Simulation summary

PBEsol ΔSCF on r2SCAN+rVV10 geometries run on bare a-InGaZnO4, surface In atom (bonded to 4 O; 4.2 Å below the adsorbate-free surface's top heavy atom) beside reacted F2 (split into F (on Ga and Zn) and F (on Zn)), adsorbed at a surface density of 0.86 × 10¹⁴ per cm² (remark: its lab check passed, but had no case like this; one small patch, and a learned potential made the glass; other products may be lower) finished: In 3d5/2 relative binding energy (substrate line set to zero) = 0.23 eV
r2SCAN ΔSCF on r2SCAN+rVV10 geometries run on hydroxyl-terminated bixbyite In2O3(111) with 3.4 bridging OH groups per square nanometer, surface In atom (bonded to 5 O; 1.5 Å below the adsorbate-free surface's top heavy atom) beside the adsorbed product of the step O-H* + HfCl4 → O-HfCl3* + HCl, adsorbed at a surface density of 0.56 × 10¹⁴ per cm² (remark: its lab check passed, but had no case like this; the product may have lower forms) finished: In 3d5/2 relative binding energy (substrate line set to zero) = 0.50 eV, In 3d5/2 XPS shift due to initial-state effects, measured from the substrate's own peak = 0.45 eV, final-state (screening) contribution to the In 3d5/2 binding energy shift from the substrate line = 0.05 eV
r2SCAN ΔSCF on r2SCAN+rVV10 geometries run on bare InP (110) substrate, surface In atom (bonded to 3 P, and to Br of the adsorbate; 0.2 Å below the adsorbate-free surface's top heavy atom) beside reacted HBr (split into Br (on In) and H (on P)), adsorbed at a surface density of 0.68 × 10¹⁴ per cm² (remark: its lab check passed, but had no case like this; other products may be lower) finished: In 3d5/2 relative binding energy (substrate line set to zero) = -0.31 eV, In 3d5/2 XPS shift due to initial-state effects, measured from the substrate's own peak = -0.56 eV, final-state (screening) contribution to the In 3d5/2 binding energy shift from the substrate line = 0.25 eV
PBEsol ΔSCF on r2SCAN+rVV10 geometries run on amorphous SiO2 with 4.1 OH per nm², In atom (bonded to 3 O of the surface) of the adsorbed product of the step O-H* + (O)2InMe* → (O)3In* + CH4 (earlier: InMe3 binds at O-H and loses Me as CH4, then the grafted group loses Me as CH4 to another O-H), coverage 0.69 per nm² (remark: not checked against measurements; one small patch, and a learned potential made the glass; the surface is metastable, as it has a lower form; the product may have lower forms) finished: In 3d5/2 core-level shift vs. In bonded to 3 C in gas-phase TMIn = 1.63 eV